Compound  Space group  Case  Functional  Result
W2NiPt3  Pmmm  neutral Ni vacancy, Ni-rich  DFT-r2SCAN  energy of formation 2.04 eV
monoclinic Nd4SmTbTa2N8  No. 5  -  DFT-r2SCAN  average volume per atom 14.5 Å3/atom
orthorhombic MgInSnAs3  No. 44  -  DFT-HSE06  calculated band-gap energy 0.50 eV
hexagonal Zr2W3Si(11-20) surface  No. 194  -  DFT-r2SCAN  work function φ 3.71 eV
hexagonal MgPtO2(OH)2  No. 176  -  a learned potential, on slabs that it relaxed and DFT didn't  area-weighted surface energy of the Wulff shape (MLIP-relaxed slabs, no DFT relaxation) 0.58 J m⁻²; surface area share of the dominant form in the equilibrium morphology (slabs relaxed by ML potential, not DFT) 77 %; flatness of the equilibrium crystal shape from slabs relaxed with a machine-learning potential rather than DFT 1; equilibrium morphology elongation (slabs optimised with an ML potential, not with DFT) 2.86; Wulff shape sphericity (MLIP-relaxed slabs, no DFT relaxation) 0.81
orthorhombic Sc2Ti3Ge4  No. 62  -  DFT-r2SCAN  K0 116 GPa
ReB2-type WB2(11-20) surface  -  -  DFT-r2SCAN  surface energy per unit area 3.63 J m⁻²
tetragonal TiCu2Si2  No. 139  -  DFT-r2SCAN  G 58 GPa; elastic modulus 153 GPa
LiBaMgInSe4  I-4  -  DD-RSH-CAM with spin-orbit coupling  calculated band-gap energy 3.52 eV
monoclinic Pb15PtS32  No. 5  no spin  DFT-HSE06  density ρ 6.23 g/cm³
rhombohedral Ag15Cd4O20(10-11) surface  No. 161  -  DFT-r2SCAN  surface energy per unit area 0.81 J m⁻²
monoclinic Cs3Ta2As4O12Cl  No. 12  -  DFT-r2SCAN  density ρ 4.87 g/cm³; energy relative to competing phases 25 meV per atom; E_coh 5.03 eV/atom
Y2Be2SiO7  P21  -  r2SCAN+U, at the ground state's structure  estimated depth of the Ce³⁺ 5d level below the conduction band edge 1.17 eV
monoclinic Zn2Al2Se5  No. 5  As_{Se}  the study of a defect (r2SCAN, along one configuration coordinate)  full width at half maximum of the defect emission at 300 K 0.41 eV; Huang–Rhys parameter S of the defect center 22.7
Bi14SnTcAs8S12  P3m1  -  r2SCAN+rVV10  ΔHf -0.20 eV/atom
Sc3O  P-3m1  -  SCAN  average volume per atom 18.5 Å3/atom
orthorhombic NaHfO(AsO4)  No. 33  (010) surface  DFT-r2SCAN  surface energy per unit area 0.86 J m⁻²
tetragonal BaYPd4Ge2Si2  No. 123  -  DFT-r2SCAN  magnetic moment per atom 0.00 μB per atom
monoclinic PoTeO4  No. 14  -  DFT-HSE06  calculated lowest direct bandgap 3.07 eV
hexagonal KB3C2N2(0001) surface  No. 174  -  r2SCAN+rVV10  surface energy per unit area 0.28 J m⁻²
K3Cu3Sb2  R-3m  -  DFT-HSE06  calculated lowest direct bandgap 1.82 eV; calculated band gap in the presence of spin-orbit coupling 1.81 eV
eta2-CuAl(201) surface  -  -  DFT-r2SCAN  work function φ 4.43 eV
TlBa6In2Ta3O18  I4/m  -  DFT-r2SCAN  ΔHf -2.88 eV/atom
monoclinic Ni6Cu12O(001) surface  No. 11  -  DFT-r2SCAN  work function φ 5.84 eV
rhombohedral Rh5Ge4  No. 146  -  DFT-PBEsol  ΔHf -0.42 eV/atom
trigonal SrY3Si8CN13  No. 143  -  r2SCAN0  ΔHf -1.48 eV/atom
Nb6O13  C2/m  (001) surface, slab: large  learned potential, on a structure that it relaxed and DFT didn't  MLIP adsorption energy of H (MLIP-relaxed structure, no DFT relaxation) 0.98 eV
CsCa2Cl5  Cmmm  -  r2SCAN+rVV10  K0 28 GPa
tetragonal SrPd2As2  No. 123  -  DFT-r2SCAN  K0 75 GPa
monoclinic Ca4V2O9  No. 14  -  DFT-r2SCAN  magnetic moment per atom 0.00 μB per atom
tetragonal NaBaZrTaO6  No. 129  -  DFT-r2SCAN  magnetic moment per atom 0.00 μB per atom
cubic ZnRh2Se4  No. 227  -  DFT-r2SCAN  average volume per atom 20.4 Å3/atom